When the (11-26) surface of rhombohedral Nb6Zn7 [R-3m, No. 166] is calculated with DFT-r2SCAN, the work function is 4.20 eV. We ran DFT-r2SCAN on the (110) surface of tetragonal Co2Be [I4/mmm, No. 139] and found that its work function is 4.75 eV. We ran DFT-r2SCAN on the (110) surface of MnFe8 [I4/mmm] and found that its work function is 4.64 eV. We ran DFT-r2SCAN on the (210) surface of orthorhombic MoFeSi [Pnma, No. 62] and found that its work function is 4.77 eV. When the (100) surface of cubic HoPtSb [F-43m, No. 216] is calculated with DFT-r2SCAN, the work function is 3.78 eV. When the (0001) surface of rhombohedral Al2Te3 [R-3m, No. 166] is calculated with r²SCAN+D4, the work function is 5.49 eV. We ran DFT-r2SCAN on the (100) surface of A15 V3Ge and found that its work function is 3.83 eV. When the (310) surface of cubic Ta3Al2N [P4132, No. 213] is calculated with r²SCAN+rVV10, the work function is 4.21 eV.